W4SeS7 (R3m), under biaxial strain of +1% in the (0001) plane by DFT (LDA) (remark: doubtful: the k-points may have missed a band edge, or a crossing of bands) -> calculated smallest direct gap 1.691 eV
HfAl2CaO6 (R32), at 6 GPa by GLLB-SC -> calculated smallest direct gap 6.734 eV